DFT results

transition-state theory on ωB97M-V//r2SCAN+rVV10 gives the reaction O-H* + Ru(EtCp)(dmpd) → O-Ru(EtCp)* + Hdmpd (Ru(EtCp)(dmpd) = (2,4-dimethylpentadienyl)(ethylcyclopentadienyl)ruthenium) on SiOCH model surface of methylated a-SiO2 (2.8 Si-CH3/nm², 1.4 OH/nm²) (1.45 nm² periodic slab, gas held at 10 Pa) (remark: r2SCAN+rVV10 missed its lab check on sticking probabilities; one patch of a glass that a learned potential made; the saddle may be that of another motion; the slab may have a lower form) a Arrhenius activation energy of the reaction from the adsorbed state (250 °C) of 1.47 eV, a log10 of the rate constant of the reaction from the adsorbed state in s⁻¹ (250 °C) of -1.1, a log10 of the reverse rate constant in s⁻¹ (250 °C) of 4.0 and a log10 of the forward rate per site in s⁻¹, ignoring the reverse reaction (250 °C) of -5.9.